DFT results

compound	system	method	remark	result
elementary step NH3* + Cl* ⟶ NH2* + HCl* on Cl-precovered Ru(0001) at 5.9 Cl per nm²	1.02 nm² cell	optB88-vdW//rev-vdW-DF2	the same calculation in rev-vdW-DF2 missed its lab check on clean surfaces' barriers	E_act vs. separately adsorbed reactants 2.07 eV; reverse reaction barrier with respect to separately adsorbed products 0.58 eV
elementary step Mo(CH2CHCH2)4* + H* ⟶ Mo(CH2CHCH2)3* + CH3CHCH2* on H-precovered Mo(110) at 11.4 H per nm²	1.75 nm² cell	RPBE//rev-vdW-DF2	the barrier may be too high, as the path starts above the reactants' lowest state; an earlier saddle may be higher	E_act vs. separately adsorbed reactants 2.03 eV